Compound, Space group, Theory, Energy relative to the composition-weighted average of CaS and BaS in their Fm-3m forms [meV atom⁻¹]
BaCaS2, P4/mmm, PBE, 124.0